First-principles data

compound & space group & theory & G_VRH [GPa] & Young's modulus E in the Hill approximation [GPa] & single-crystal elastic constant C11 [GPa] & single-crystal elastic constant C12 [GPa] & single-crystal elastic constant C13 [GPa] & single-crystal elastic constant C33 [GPa] \\
\hline
V4Au2CN & P-3m1, #164 & PET-OMat-S (machine-learned potential) & 80.59 & 210.2 & 295.1 & 105.5 & 130.7 & 285.3 \\
Ba2Ag6In & P-3m1, #164 & PET-MAD-S 1.6 (machine-learned potential) & 11.68 & 32.31 & 55.48 & 35.87 & 43.43 & 66.04 \\